Calculated properties

compound & space group & case & theory & remark & CBM depth below vacuum [eV] \\
\hline
PtGeTe & #29 & (010) facet, 6.3 Å slab & HISS & - & 4.59 \\
BeZnS$_{2}$ & #8 & (11$\bar{2}$0) facet, 5.4 Å slab & MS1 & - & 3.49 \\
EuCl2 & Pnma & (010) surface, 6.6 Å film & HSE03 & - & 2.52 \\
V2Pt3S3Se7 & Cm & sheet, 1 layer & r²SCAN+D3(BJ)-ATM & doubtful & 5.09 \\
LaFI$_{2}$ & #194 & two-dimensional (2D) nanosheet, 2-layer slab & TPSS & - & 3.75 \\
CsBi$_{2}$F$_{7}$ & - & (100) surface slab, thickness t ≈ 7 Å (ordered-cell indices) & LDA & - & 3.21 \\
MgZn$_{3}$O$_{4}$ & - & (100) surface slab, ~11 Å thick, outermost Zn replaced by Cd & HSE12 & - & 2.15 \\
ZrSnO4 & I-4m2 & (100) surface, 7.9 Å film & LDA & - & 4.42 \\
Cu$_{2}$CrSe$_{4}$ & - & Ga on the Cu site (GaCu) in a sheet, substituted fraction x = 1/8 & r2SCAN & - & 5.18 \\
ilmenite-type zinc metastannate & #148 & (11$\bar{2}$0) facet, 5.3 Å slab & LDA & - & 5.76 \\
In$_{2}$SeS & - & two-dimensional (2D) nanosheet & PBEsol & - & 4.39 \\
K2TlBr3 & Immm & (001) surface, 20.9 Å film & HSE06 & - & 1.21 \\
AlBP$_{2}$ & #31 & (100) facet, 12.1 Å slab & HSE06 & - & 3.68 \\
InGa4As5 & I-4m2 & (100) surface, 6.1 Å film & r2SCAN & - & 4.70 \\
BaSn2O3 & Imma & (001) surface, 5.1 Å film & PBEsol & - & 2.87 \\
Sr2ScSbO6 & - & (010) film, about 11 Å thick, with Se for the outermost O & r2SCAN & - & 5.21 \\
arsenic trioxide (As$_{2}$O$_{3}$) & #5 & two-dimensional (2D) nanosheet, 3-layer slab & BEEF-vdW & - & 2.34 \\
Cd$_{5}$S$_{2}$Se$_{3}$ & #119 & (100) facet, 4.2 Å slab & PBEsol & - & 3.85 \\
ZnInNO & #26 & (010) facet, 17.4 Å slab & r2SCAN & - & 5.27 \\
ScSbTe & #62 & (001) facet, 14.5 Å slab & r2SCAN & - & 4.34 \\
chalcopyrite lithium aluminum telluride & - & (110) facet, 6.7 Å slab & HSE06 & - & 3.52 \\
Mo$_{2}$SeS$_{3}$ & - & two-dimensional (2D) nanosheet & WC & doubtful & 4.27 \\
La$_{5}$P$_{4}$As & #71 & (100) facet, 8.5 Å slab & PBEsol & - & 3.21 \\
BeCdSn2As4 & I-4 & (100) surface, 5.8 Å film & r²SCAN+rVV10 & - & 4.24 \\
FrRb$_{2}$TaTe$_{4}$ & #121 & (100) facet, 8.7 Å slab & HISS & - & 3.13 \\
Sr2CuO2Br & R-3m & (11-20) surface, 6.0 Å film & r²SCAN+SOC & - & 1.51 \\
BeCd$_{2}$O$_{3}$ & #36 & (110) facet, 5.0 Å slab & SG4 & - & 4.00 \\
InAl$_{3}$N$_{4}$ & #160 & (11$\bar{2}$0) facet, 8.0 Å slab & PBEsol & - & 4.00 \\
CaZnPH & #166 & (11$\bar{2}$0) facet, 8.0 Å slab & PBEsol & - & 2.89 \\
AgIBr$_{2}$ & #12 & (100) facet, 14.7 Å slab & PBEsol+D3(BJ) & - & 5.36 \\
AcZn$_{2}$VN$_{4}$ & #121 & (100) facet, 8.0 Å slab & HSE06 & - & 4.22 \\
AuSbTe & #15 & (110) facet, 8.4 Å slab & r2SCAN & - & 4.27 \\